Computed values

formula & space group & method & bulk modulus [GPa] \\
\hline
Mn2Si & Pnma & r2SCAN & 144 \\
AlCuSSe & No. 24 & r2SCAN & 80 \\